Calculated properties

- a Ga dangling bond (backed by two As and one O) near the interface of Al2O3 on cation-terminated In0.5Ga0.5As(001), 0.4 Å into the In0.5Ga0.5As from interface 1, the upper cation-terminated (001) face of In0.5Ga0.5As against Al2O3: HISS (remark: one site in one model; one charge is only metastable; the same calculation in HSE06 failed its lab check on Si and SiC) trap energy E_T − E_V for the +1/0 transition, with respect to the In0.5Ga0.5As valence band 1.01 eV, trap energy E_T − E_V for the 0/-1 transition, with respect to the In0.5Ga0.5As valence band 1.18 eV